DFT results

HSE06 hybrid DFT predicts that orthorhombic TiHf$_{2}$O$_{6}$ (P2$_{1}$2$_{1}$2$_{1}$) has a calculated energy band gap of 5.13 eV. HSE06 hybrid DFT predicts that triclinic Bi$_{5}$Sb$_{3}$O$_{16}$ (P$\bar{1}$) has a calculated energy band gap of 3.25 eV.